Q: What does rVV10+SOC give for WIr₂Co [I4/mmm] (remark: doubtful: it includes the strain energy of another functional's geometry)?
A: The total-energy difference E − E_Amm2 is 26.22 meV atom⁻¹.

Q: What does vdW-DF3-opt2 give for HgSnSeTe [P4/mmm] (remark: doubtful: it includes the strain energy of another functional's geometry)?
A: The total-energy difference E − E_Amm2 is -96.05 meV atom⁻¹.